Crystal	Symmetry	System	Method	Remark	Result
Al2Zr2TeSe	P4mm	(110) biaxial strain, ε = +1%	DFT (PBEsol)	-	density of states within about 0.2 eV of the Fermi level 0.692 states/eV per atom; energy relative to the unstrained cell 1.296 meV/atom; mean in-plane stress, positive in tension 0.915 GPa
PdTaF6 (palladium tantalum fluoride)	Fm-3m	-	DFT (PBEsol)	doubtful: the average over energy may be far from the value at the Fermi level itself, and can even change the other way	density of states within about 0.2 eV of the Fermi level 1.037 states/eV per atom